compound	system	functional	remark	result
Si₃N₄	N PKA, β-Si3N4 structure, on a threefold axis, bonded to 3 Si, 182-atom cell at 0 K, kicked along [-0.81 1 -0.19 -0.42], 18° from pointing at a bonded neighbour, on a line that passes 0.6 Å from the Si atom 1.6 Å ahead	r²SCAN molecular dynamics	not checked against measurements	threshold displacement energy for any permanent damage 31.1 eV; Ed (Frenkel defect, not necessarily of the primary knock-on atom) 31.1 eV
amorphous InGaZnO4 (cooled at 270 K/ps)	Ga atom (bonded to 4 O; 3.87 Å from the defect) at an O vacancy holding two H (charge +2; as one H on metal and a hydroxyl; the missing O was bonded to 1 In, 1 Ga and 2 Zn; nearest metals Ga at 1.8 Å, In at 2.1 Å, Zn at 2.4 Å, Zn at 2.5 Å and In at 3.5 Å)	HSE06 on r²SCAN geometries	such values missed their lab check; a learned potential made the glass	nuclear quadrupole coupling constant C_Q of ⁷¹Ga 11.0 MHz
Si	Cᵢ–Sn_Si center, charge 0, atom: C with 3 Si at 1.74 to 1.79 Å, part of the defect	HSE06 ΔSCF on r²SCAN geometries	such values missed their lab check; one k-point can split like atoms by about 0.3 eV	C 1s XPS chemical shift vs. C on the Si site (q = 0) -2.65 eV
amorphous In-Zn oxide (In:Zn = 1:5)	Zn atom (with a share of the trapped electrons; neighbours O at 1.94, 1.98 and 2.06 Å; nearest metal In at 2.85 Å; 4.37 Å from the defect) at interstitial H (charge -1; as a hydroxyl; nearest metals Zn at 2.3 Å, Zn at 2.4 Å, Zn at 2.4 Å, Zn at 2.5 Å and In at 2.8 Å)	HSE06 ΔSCF on r²SCAN geometries	not checked against measurements; a learned potential made the glass; it may ionize in a larger cell; metals trap two of the electrons, and in HSE06 such forms are almost never as stable as charge +1; without the cell's charged background, about 0.2 eV higher per unit of positive charge	zinc 2p core-level binding energy minus its mean value in the film without defects -0.16 eV
α-quartz SiO₂	N_O defect, charge 0, spin 1/2, about C1 symmetry, nucleus: O with 2 Si at 1.61 to 1.62 Å, 2.67 Å from the atom with the most spin	HSE06 hybrid DFT	-	¹⁷O principal hyperfine coupling constant (smallest in magnitude) 1.50 MHz; ¹⁷O principal hyperfine coupling constant (middle by magnitude) 1.70 MHz; largest-magnitude principal value of the ¹⁷O hyperfine tensor -9.58 MHz; core-polarisation term of the isotropic ¹⁷O HFCC 2.75 MHz
GaN	interstitial S diffusion, path: the lowest for long-range travel within one plane, charge 0	r2SCAN meta-GGA	a rival form or path lies close; not checked against measurements	lowest eigenvalue of the saddle-point elastic dipole tensor relative to the orientation-averaged ground state (positive for lattice expansion) -4.8 eV; intermediate principal value of the saddle-point elastic dipole tensor relative to the orientation-averaged ground state (positive = expansive) -3.4 eV; maximum eigenvalue of the elastic dipole difference P_saddle − ⟨Pgs⟩, with ⟨ ⟩ the average over orientations (positive = expansive) 6.3 eV
gaseous GaMe2(hmds)	hmds: bis(trimethylsilyl)amido	PBE0-D3(BJ)	-	Ga-C internuclear separation (center-ligand) 1.957 Å; Ga-N internuclear separation (center-ligand) 1.864 Å; IAO charge on the central Ga 0.95 e; net Bader charge on the Ga center 1.44 e
Ru(0001), with a quarter layer of O in hcp hollows (2×2)	Cl atom (bonded to Ru of the surface; one of 3 alike) of reacted InCl3 (split into In (on Ru) and 3 × Cl (on Ru)), coverage 0.99 per nm²	PBEsol ΔSCF on r²SCAN+rVV10 geometries	its lab check passed, but had no case like this; other products may be lower	Cl 2p3/2 XPS peak position on a Fermi-referenced binding-energy scale calibrated with one measured line 197.42 eV